Calculated properties

CCSD(T)//ωB97X-D3(BJ) gives the oxidative addition reaction CuCl + HBr → CuHBrCl in the gas phase (remark: the same calculation in ωB97M-V missed its lab check on activation energies; its basis overbinds saddles with such heavy atoms, so the barrier is probably too low) a 298 K activation enthalpy for the triplet channel measured from the separated-reactant asymptote of 236.8 kJ mol⁻¹.

PBE0-D3(BJ)//ωB97X-D3(BJ) gives the gas-phase abstraction Ir(acac)3 + CH3 → Ir(CH3C(O)CHC(CH2)O)(acac)2 + CH4 (acac: acetylacetonate) (remark: the same calculation in ωB97M-V missed its lab check on activation energies) an activation enthalpy at 298 K relative to the separated reactants on the doublet surface of 21.4 kJ mol⁻¹.

PBE0-D3(BJ)//ωB97X-D3(BJ) gives the gas-phase protolysis Rh(CH2CHCHCH2)Cp + PH3 → Rh(CH2CHCHCH2)(PH2) + CpH (remark: the same calculation in ωB97M-V missed its lab check on activation energies; the saddle lies below the separated products) an activation enthalpy ΔH‡ at 298 K for the singlet pathway from isolated reactants of 99.0 kJ mol⁻¹.

ωB97M-V//ωB97X-D3(BJ) predicts that the gas-phase silylation reaction NiCl2 + SiHCl3 → Ni(SiCl3)Cl + HCl (remark: not checked against measurements) has a 298 K activation enthalpy for the triplet channel measured from the separated-reactant asymptote of 115.4 kJ mol⁻¹.

r2SCAN-D4//ωB97X-D3(BJ) predicts that the homogeneous gas-phase protolytic reaction between Nb(NH2)2Cl3 and NH3 producing Nb(NH2)3Cl2 and HCl (remark: the same calculation in ωB97M-V missed its lab check on activation energies; the saddle lies below the separated products) has an activation enthalpy ΔH‡ at 298 K for the singlet pathway from isolated reactants of 20.2 kJ mol⁻¹.

r2SCAN-D4//ωB97X-D3(BJ) predicts that the gas-phase protolysis VCl4 + HI → VCl3I + HCl (remark: the same calculation in ωB97M-V missed its lab check on activation energies) has an activation enthalpy at 298 K relative to the separated reactants on the doublet surface of 50.1 kJ mol⁻¹.

ωB97M-V//ωB97X-D3(BJ) predicts that the homogeneous gas-phase protolytic reaction between In(CH3)3 and CH3SH producing In(CH3S)(CH3)2 and CH4 (remark: this method missed its lab check on activation energies) has an activation enthalpy ΔH‡ at 298 K for the singlet pathway from isolated reactants of 41.8 kJ mol⁻¹.

ωB97M-V//ωB97X-D3(BJ) predicts that the gas-phase silylation Sc(Me-amd)Cp2 + SiH4 → Sc(Me-amd)(SiH3)Cp + CpH (Me-amd: N,N'-dimethylacetamidinate) (remark: not checked against measurements) has an activation enthalpy ΔH‡ at 298 K for the singlet pathway from isolated reactants of 186.9 kJ mol⁻¹.

CCSD(T)//ωB97X-D3(BJ) gives the gas-phase ligand exchange VCl4 + SiH2Cl2 → VHCl3 + SiHCl3 (remark: not checked against measurements; its basis overbinds saddles with such heavy atoms, so the barrier is probably too low) an activation enthalpy at 298 K relative to the separated reactants on the doublet surface of 97.1 kJ mol⁻¹.

CCSD(T)//PBE0-D3(BJ) predicts that the gas-phase reaction As(iPr)3 → AsH(iPr)2 + propene (remark: not checked against measurements) has a one-step enthalpic barrier at 298 K of 257.7 kJ mol⁻¹.

ωB97M-V//ωB97X-D3(BJ) gives the homogeneous gas-phase protolytic reaction between GeCl3F and HF producing GeCl2F2 and HCl (remark: this method missed its lab check on activation energies) an activation enthalpy ΔH‡ at 298 K for the singlet pathway from isolated reactants of 95.4 kJ mol⁻¹.

r2SCAN-D4//ωB97X-D3(BJ) predicts that the gas-phase abstraction Sc(Me-amd)Cp2 + CH3 → Sc(CH3NC(CH2)NCH3)Cp2 + CH4 (Me-amd: N,N'-dimethylacetamidinate) (remark: the same calculation in ωB97M-V missed its lab check on activation energies) has an activation enthalpy at 298 K relative to the separated reactants on the doublet surface of 23.3 kJ mol⁻¹.

PBE0-D3(BJ)//ωB97X-D3(BJ) gives the gas-phase protolysis MoCl2F2 + HF → MoClF3 + HCl (remark: the same calculation in ωB97M-V missed its lab check on activation energies) a 298 K activation enthalpy for the triplet channel measured from the separated-reactant asymptote of 41.4 kJ mol⁻¹.

PW6B95-D3(BJ)//ωB97X-D3(BJ) predicts that the gas-phase protolysis RhCl3 + CH3SH → Rh(CH3S)Cl2 + HCl (remark: the same calculation in ωB97M-V missed its lab check on activation energies; a ground state's spin is unsure) has a 298 K activation enthalpy for the triplet channel measured from the separated-reactant asymptote of -66.1 kJ mol⁻¹.

PW6B95-D3(BJ)//ωB97X-D3(BJ) gives the oxidative addition reaction NiCl2 + CH4 → NiH(CH3)Cl2 in the gas phase (remark: the same calculation in ωB97M-V missed its lab check on activation energies) a 298 K activation enthalpy for the triplet channel measured from the separated-reactant asymptote of 273.7 kJ mol⁻¹.

r2SCAN-D4//ωB97X-D3(BJ) gives the gas-phase abstraction pathway from Hf(CH3O)4 + F to Hf(CH3O)3(HCHO) + HF (remark: the same calculation in ωB97M-V missed its lab check on activation energies; the saddle lies below the separated products) an activation enthalpy at 298 K relative to the separated reactants on the doublet surface of -214.6 kJ mol⁻¹.

PBE0-D3(BJ)//ωB97X-D3(BJ) predicts that the vapor-phase protonolysis of Al(CH3CH(CH3)O)(CH3)2 with CH3CH2OH, yielding Al(CH3CH(CH3)O)(CH3CH2O)(CH3) + CH4 (remark: the same calculation in ωB97M-V missed its lab check on activation energies) has an activation enthalpy ΔH‡ at 298 K for the singlet pathway from isolated reactants of -25.5 kJ mol⁻¹.

ωB97M-V//ωB97X-D3(BJ) predicts that the gas-phase ligand exchange Ru(CH3)Cp(CO)2 + SiH3N(CH3)2 → Ru(N(CH3)2)Cp(CO)2 + SiH3CH3 (remark: not checked against measurements) has an activation enthalpy ΔH‡ at 298 K for the singlet pathway from isolated reactants of 242.0 kJ mol⁻¹.

CCSD(T)//ωB97X-D3(BJ) predicts that the gas-phase protolysis MoOF4 + CH3CH(CH3)OH → MoO(CH3CH(CH3)O)F3 + HF (remark: the same calculation in ωB97M-V missed its lab check on activation energies; its basis overbinds saddles with such heavy atoms, so the barrier is probably too low) has an activation enthalpy ΔH‡ at 298 K for the singlet pathway from isolated reactants of -10.6 kJ mol⁻¹.

PBE0-D3(BJ)//ωB97X-D3(BJ) gives gas-phase abstraction from GeH4 by NH2 to form GeH3 and NH3 (remark: the same calculation in ωB97M-V missed its lab check on activation energies) an activation enthalpy at 298 K relative to the separated reactants on the doublet surface of -2.5 kJ mol⁻¹.

PW6B95-D3(BJ)//ωB97X-D3(BJ) predicts that the gas-phase ligand exchange Ta((CH3)3CN)(N(CH3)2)3 + SiH(CH3)3 → TaH((CH3)3CN)(N(CH3)2)2 + Si(CH3)3(N(CH3)2) (remark: not checked against measurements) has an activation enthalpy ΔH‡ at 298 K for the singlet pathway from isolated reactants of 40.8 kJ mol⁻¹.

ωB97M-V//ωB97X-D3(BJ) predicts that the homogeneous gas-phase protolytic reaction between Al(C2H5)I2 and HI producing AlI3 and C2H6 (remark: this method missed its lab check on activation energies) has an activation enthalpy ΔH‡ at 298 K for the singlet pathway from isolated reactants of 20.6 kJ mol⁻¹.

CCSD(T)//ωB97X-D3(BJ) predicts that the homogeneous gas reaction in which VOCl3 and SiH2I2 swap ligands to yield VOCl2I and SiH2ClI (remark: not checked against measurements; its basis overbinds saddles with such heavy atoms, so the barrier is probably too low) has an activation enthalpy ΔH‡ at 298 K for the singlet pathway from isolated reactants of 90.7 kJ mol⁻¹.

r2SCAN-D4//ωB97X-D3(BJ) gives the gas-phase ligand exchange TiF4 + SiCl(CH3)3 → TiClF3 + SiF(CH3)3 (remark: not checked against measurements) an activation enthalpy ΔH‡ at 298 K for the singlet pathway from isolated reactants of 64.0 kJ mol⁻¹.

PBE0-D3(BJ)//ωB97X-D3(BJ) predicts that the gas-phase abstraction Ir(EtCp)(CO)2 + H → Ir(cyclo[C(CH2CH2)CHCHCHCH])(CO)2 + H2 (remark: the same calculation in ωB97M-V missed its lab check on activation energies) has an activation enthalpy at 298 K relative to the separated reactants on the doublet surface of 25.2 kJ mol⁻¹.

ωB97M-V//ωB97X-D3(BJ) gives the homogeneous gas-phase protolytic reaction between TaH2Br3 and H2 producing TaH3Br2 and HBr (remark: this method missed its lab check on activation energies; the saddle lies below the separated products) an activation enthalpy ΔH‡ at 298 K for the singlet pathway from isolated reactants of 128.7 kJ mol⁻¹.

CCSD(T)//ωB97X-D3(BJ) gives the gas-phase protolysis MoO2Cl2 + PH3 → MoO2(PH2)Cl + HCl (remark: the same calculation in ωB97M-V missed its lab check on activation energies; its basis overbinds saddles with such heavy atoms, so the barrier is probably too low) an activation enthalpy ΔH‡ at 298 K for the singlet pathway from isolated reactants of 118.1 kJ mol⁻¹.

PBE0-D3(BJ)//ωB97X-D3(BJ) predicts that the gas-phase abstraction Ti(CH3)2Cp2 + NH2 → Ti(CH2)(CH3)Cp2 + NH3 (remark: the same calculation in ωB97M-V missed its lab check on activation energies) has an activation enthalpy at 298 K relative to the separated reactants on the doublet surface of -0.1 kJ mol⁻¹.

r2SCAN-D4//ωB97X-D3(BJ) gives the homogeneous gas reaction in which SiHCl3 and SnCl4 swap ligands to yield SiCl4 and SnHCl3 (remark: not checked against measurements) an activation enthalpy ΔH‡ at 298 K for the singlet pathway from isolated reactants of 133.4 kJ mol⁻¹.

r2SCAN-D4//ωB97X-D3(BJ) predicts that the gas-phase ligand exchange Co(acac)2 + SiH(CH3)3 → CoH(acac) + Si(CH3)3(OC(CH3)(CHC(CH3)(O))) (acac: acetylacetonate) (remark: not checked against measurements; the saddle lies below the separated products) has a ΔH_act at 298 K (quartet PES, separated reactants as zero) of 83.8 kJ mol⁻¹.

PW6B95-D3(BJ)//ωB97X-D3(BJ) gives the gas-phase silylation Hf(N(CH3)2)3Cp + SiH4 → Hf(N(CH3)2)3(SiH3) + CpH (remark: not checked against measurements) an activation enthalpy ΔH‡ at 298 K for the singlet pathway from isolated reactants of 228.4 kJ mol⁻¹.

PBE0-D3(BJ)//ωB97X-D3(BJ) predicts that the homogeneous gas-phase protolytic reaction between SiBr2Cl2 and HCl producing SiBrCl3 and HBr (remark: the same calculation in ωB97M-V missed its lab check on activation energies) has an activation enthalpy ΔH‡ at 298 K for the singlet pathway from isolated reactants of 145.9 kJ mol⁻¹.